Simulation summary

## Fe3Co4Si in Im-3m
DFT (r2SCAN) results
theoretical density: 7.96 g/cm3
ΔE vs. competing phases: 22 meV per atom
E_coh: 4.98 eV/atom
DOS(EF): 0.29 per eV per atom